Calculations on Rh2IrPt6 (P-1) with r2SCAN meta-GGA yield a Bader volume averaged over Rh sites of 13.4 Å^3, a Bader volume averaged over Ir sites of 14.9 Å^3 and a Bader volume averaged over Pt sites of 15.4 Å^3.

Calculations on YPt4Ga6 (P-6m2) with r2SCAN meta-GGA yield a Bader volume averaged over Y sites of 15.8 Å^3, a Bader volume averaged over Pt sites of 22.6 Å^3 and a Bader volume averaged over Ga sites of 13.2 Å^3.

With r2SCAN meta-GGA, we obtain for EuNi2Cu3 (P6/mmm) a Bader volume averaged over Eu sites of 17.7 Å^3, a Bader volume averaged over Ni sites of 13.3 Å^3 and a Bader volume averaged over Cu sites of 13.9 Å^3.

Calculations on SrMgCuGa2 (Imm2) with r2SCAN meta-GGA yield a Bader volume averaged over Sr sites of 19.5 Å^3, a Bader volume averaged over Mg sites of 7.6 Å^3, a Bader volume averaged over Cu sites of 24.6 Å^3 and a Bader volume averaged over Ga sites of 26.5 Å^3.

Calculations on Hg3In2Se6 (R3) with r2SCAN+rVV10 yield a Bader volume averaged over Hg sites of 26.1 Å^3, a Bader volume averaged over In sites of 21.4 Å^3 and a Bader volume averaged over Se sites of 32.7 Å^3.

With r2SCAN meta-GGA, we obtain for CaRhPtGa2 (P4/nmm) a Bader volume averaged over Ca sites of 13.7 Å^3, a Bader volume averaged over Rh sites of 21.2 Å^3, a Bader volume averaged over Pt sites of 27.8 Å^3 and a Bader volume averaged over Ga sites of 14.8 Å^3.

Calculations on MgUI6 (C2/c) with r2SCAN+rVV10 yield a Bader volume averaged over Mg sites of 6.6 Å^3, a Bader volume averaged over U sites of 21.7 Å^3 and a Bader volume averaged over I sites of 49.1 Å^3.

Calculations on C10H16Ag2Br4N4 (P21/c) with r2SCAN+rVV10 yield a Bader volume averaged over Ag sites of 23.0 Å^3, a Bader volume averaged over C sites of 9.9 Å^3, a Bader volume averaged over N sites of 11.2 Å^3, a Bader volume averaged over H sites of 5.8 Å^3 and a Bader volume averaged over Br sites of 37.0 Å^3.

Calculations on V2RuPt8 (C2/m) with r2SCAN meta-GGA yield a Bader volume averaged over V sites of 9.0 Å^3, a Bader volume averaged over Ru sites of 13.5 Å^3 and a Bader volume averaged over Pt sites of 16.4 Å^3.

With r2SCAN meta-GGA, we obtain for Ca8Rh2Ir (Cm) a Bader volume averaged over Ca sites of 19.0 Å^3, a Bader volume averaged over Rh sites of 56.6 Å^3 and a Bader volume averaged over Ir sites of 53.0 Å^3.

With r2SCAN+rVV10, we obtain for Sr3ZnAl (Cmcm) a Bader volume averaged over Sr sites of 26.6 Å^3, a Bader volume averaged over Zn sites of 43.4 Å^3 and a Bader volume averaged over Al sites of 49.8 Å^3.

Calculations on Ca8Pd2Ga (Cm) with r2SCAN meta-GGA yield a Bader volume averaged over Ca sites of 19.6 Å^3, a Bader volume averaged over Pd sites of 59.2 Å^3 and a Bader volume averaged over Ga sites of 64.6 Å^3.

Calculations on Sc5AsTe5 (C2/m) with r2SCAN+rVV10 yield a Bader volume averaged over Sc sites of 11.9 Å^3, a Bader volume averaged over As sites of 32.5 Å^3 and a Bader volume averaged over Te sites of 38.9 Å^3.

Calculations on TlTi2F7 (Cmmm) with r2SCAN+U yield a Bader volume averaged over Tl sites of 27.8 Å^3, a Bader volume averaged over Ti sites of 7.9 Å^3 and a Bader volume averaged over F sites of 13.5 Å^3.

Calculations on YAg7Al5 (Imm2) with r2SCAN meta-GGA yield a Bader volume averaged over Y sites of 16.3 Å^3, a Bader volume averaged over Ag sites of 21.3 Å^3 and a Bader volume averaged over Al sites of 12.1 Å^3.

With r2SCAN meta-GGA, we obtain for CsPb2GaF8 (P-1) a Bader volume averaged over Cs sites of 33.0 Å^3, a Bader volume averaged over Pb sites of 22.4 Å^3, a Bader volume averaged over Ga sites of 6.5 Å^3 and a Bader volume averaged over F sites of 14.9 Å^3.

Calculations on Sc2WFe5B2 (P4/mbm) with r2SCAN meta-GGA yield a Bader volume averaged over Sc sites of 10.0 Å^3, a Bader volume averaged over W sites of 17.8 Å^3, a Bader volume averaged over Fe sites of 12.9 Å^3 and a Bader volume averaged over B sites of 10.0 Å^3.

With r2SCAN+rVV10, we obtain for Al2SnSe4 (I4/m) a Bader volume averaged over Al sites of 6.0 Å^3, a Bader volume averaged over Sn sites of 28.8 Å^3 and a Bader volume averaged over Se sites of 35.8 Å^3.

Calculations on Ru2Pt3 (R-3m) with r2SCAN meta-GGA yield a Bader volume averaged over Ru sites of 13.4 Å^3 and a Bader volume averaged over Pt sites of 15.4 Å^3.

With r2SCAN meta-GGA, we obtain for YCuS2 (P-421m) a Bader volume averaged over Y sites of 14.1 Å^3, a Bader volume averaged over Cu sites of 15.0 Å^3 and a Bader volume averaged over S sites of 26.5 Å^3.

Calculations on K2BePo2 (Ibam) with r2SCAN+rVV10 yield a Bader volume averaged over K sites of 23.7 Å^3, a Bader volume averaged over Be sites of 4.2 Å^3 and a Bader volume averaged over Po sites of 61.2 Å^3.

With r2SCAN meta-GGA, we obtain for Ca4N2Te (Cmcm) a Bader volume averaged over Ca sites of 14.3 Å^3, a Bader volume averaged over N sites of 23.5 Å^3 and a Bader volume averaged over Te sites of 44.5 Å^3.

With r2SCAN+rVV10, we obtain for K3La3ZrSe8 (R-3m) a Bader volume averaged over K sites of 22.0 Å^3, a Bader volume averaged over La sites of 22.3 Å^3, a Bader volume averaged over Zr sites of 13.9 Å^3 and a Bader volume averaged over Se sites of 40.4 Å^3.

Calculations on U4PdGa12 (Im-3m) with r2SCAN meta-GGA yield a Bader volume averaged over U sites of 21.6 Å^3, a Bader volume averaged over Pd sites of 19.8 Å^3 and a Bader volume averaged over Ga sites of 17.8 Å^3.

With r2SCAN+rVV10, we obtain for Tl2BeSiTe4 (I-42m) a Bader volume averaged over Tl sites of 27.9 Å^3, a Bader volume averaged over Be sites of 3.3 Å^3, a Bader volume averaged over Si sites of 15.9 Å^3 and a Bader volume averaged over Te sites of 39.7 Å^3.

With r2SCAN+rVV10, we obtain for Cs3LiTh2Se6 (C2/m) a Bader volume averaged over Cs sites of 38.0 Å^3, a Bader volume averaged over Li sites of 4.7 Å^3, a Bader volume averaged over Th sites of 22.2 Å^3 and a Bader volume averaged over Se sites of 40.3 Å^3.

With r2SCAN meta-GGA, we obtain for HfCo8Zn3 (P3m1) a Bader volume averaged over Hf sites of 13.0 Å^3, a Bader volume averaged over Co sites of 12.4 Å^3 and a Bader volume averaged over Zn sites of 12.6 Å^3.

With r2SCAN meta-GGA, we obtain for PdTiTeO6 (P-31c) a Bader volume averaged over Pd sites of 14.8 Å^3, a Bader volume averaged over Ti sites of 6.9 Å^3, a Bader volume averaged over Te sites of 8.5 Å^3 and a Bader volume averaged over O sites of 12.6 Å^3.

Calculations on Sr3GaSb3 (P21/c) with r2SCAN+rVV10 yield a Bader volume averaged over Sr sites of 21.4 Å^3, a Bader volume averaged over Ga sites of 19.2 Å^3 and a Bader volume averaged over Sb sites of 50.6 Å^3.

With r2SCAN meta-GGA, we obtain for CaCu2O4 (Pbcm) a Bader volume averaged over Ca sites of 11.2 Å^3, a Bader volume averaged over Cu sites of 9.7 Å^3 and a Bader volume averaged over O sites of 12.3 Å^3.

Calculations on Mn6Co5Rh (Immm) with r2SCAN meta-GGA yield a Bader volume averaged over Mn sites of 10.5 Å^3, a Bader volume averaged over Co sites of 12.6 Å^3 and a Bader volume averaged over Rh sites of 16.7 Å^3.

With r2SCAN meta-GGA, we obtain for Ba8PtIn2 (C2/m) a Bader volume averaged over Ba sites of 37.9 Å^3, a Bader volume averaged over Pt sites of 50.8 Å^3 and a Bader volume averaged over In sites of 62.9 Å^3.